Simulation summary

[r²SCAN+rVV10] orthorhombic VRbSe₂ (Fddd), no spin: energy of formation = -1.11 eV/atom
[r2SCAN meta-GGA] monoclinic Ir₃AsS₄ (Cc): energy of formation = -0.51 eV/atom
[DFT (PBE)] orthorhombic Ir₃Rh₂Si₃ (Pbam), no spin: energy of formation = -0.59 eV/atom
[r²SCAN+rVV10] tetragonal Bi₂TbO₄I (P4/mmm): energy of formation = -2.16 eV/atom